First-principles data

Compound & Space group & Case & Functional & Remark & Surface energy [J/m2] \\
\hline
AcZnAsO & P4/nmm & (100) surface, 6.2 Å film & HSEsol & doubtful: it includes the strain energy of another functional's geometry & 0.99 \\
PtRu$_2$Ti$_3$ & P4/mmm & (110) slab, 8.8 Å thick film & HSE06 & doubtful: it includes the strain energy of another functional's geometry & 2.03 \\